Within PBEsol ΔSCF on r2SCAN+rVV10 geometries, a W atom (in Cl4W; bonded to 4 Cl, and to 3 Ru of the surface) of the adsorbed product of the step WCl5 → WCl4* + Cl* on bare Ru(0001) (coverage 0.99 per nm²) (remark: not checked against measurements; the product may have lower forms; less sure for a transition metal in a compound) is found to have a core-level W 4f7/2 binding-energy shift (relative to W bonded to 6 F in gaseous WF6, after adding the adsorbate-free surface's work function) of -7.85 eV. A W atom (bonded to 5 Cl, and to O of the surface) of intact adsorbed WCl5 on Ir(111) slab with a p(2×2) array of O adatoms in threefold fcc positions (¼ monolayer) (adsorbed at an areal density of 0.98/nm²) was studied in PBEsol ΔSCF on r2SCAN+rVV10 geometries (remark: not checked against measurements; a bond of the surface opens; less sure for a transition metal in a compound), where its core-level W 4f7/2 binding-energy shift (relative to W bonded to 6 F in gaseous WF6, after adding the adsorbate-free surface's work function) equals -6.37 eV. A W atom (in Cl4W; bonded to 4 Cl, and to N of the surface) of the adsorbed product of the step N-H* + WCl5 → N-WCl4* + HCl on β-Si3N4(0001) with 6.0 NH2 and 6.0 NH per nm² (coverage 0.67 per nm²) was studied in HSE06 ΔSCF on r2SCAN+rVV10 geometries (remark: not checked against measurements; the product may have lower forms; about the mean of a spin-split line; less sure for a transition metal in a compound), where its core-level W 4f7/2 binding-energy shift (relative to W bonded to 6 F in gaseous WF6) equals -8.90 eV. Within HSE06 ΔSCF on r2SCAN+rVV10 geometries, a W atom (in C8H19N2OW; bonded to 2 N and O, and to O of the surface) of the adsorbed product of the step O-W(NtBu)2(NMe2)* + H2O → O-W(NtBu)2(OH)* + HNMe2 (earlier: W(NtBu)2(NMe2)2 binds at O-H and loses NMe2 as HNMe2) on α-cristobalite SiO2(101) with 4.9 single silanols per nm² (coverage 0.61 per nm²) (remark: not checked against measurements; the product may have lower forms; less sure for a transition metal in a compound) is found to have a core-level W 4f7/2 binding-energy shift (relative to W bonded to 4 N in gaseous W(NtBu)2(NMe2)2) of 1.23 eV. Within r2SCAN ΔSCF on r2SCAN+rVV10 geometries, a W atom (bonded to 6 F, and to Ni of the surface) of intact adsorbed WF6 on bare NiAl(110) surface (adsorbed at an areal density of 1.08/nm²) (remark: not checked against measurements; partly dissociated, with a bond stretched by over 18%; may be in another magnetic state; at best metastable, as a reacted form is lower; less sure for a transition metal in a compound) is found to have a core-level W 4f7/2 binding-energy shift (relative to W bonded to 6 F in gaseous WF6, after adding the adsorbate-free surface's work function) of -7.25 eV, an initial-state part of the W 4f7/2 shift (relative to W bonded to 6 F in gaseous WF6, after adding the adsorbate-free surface's work function) of -2.54 eV and a final-state (screening) part of the W 4f7/2 shift (relative to W bonded to 6 F in gaseous WF6, after adding the adsorbate-free surface's work function) of -4.71 eV.